Calculated properties

Formula  Space group  Case  Method  Remark  Formation energy E$_{f}$ [eV]
La3ScSn12  P4/mmm  neutral Sn vacancy (site 1 of 5), 32-atom cell, from the pure elements  AM05  doubtful: it includes the strain energy of another functional's geometry  1.2
Pd2Ni2GeSi  P4mm  neutral Si-on-Pd antisite (next to 4 Ge, 4 Ni, 4 Pd and 1 Si), 24-atom cell, from the pure elements  DFT (r2SCAN)  -  2.8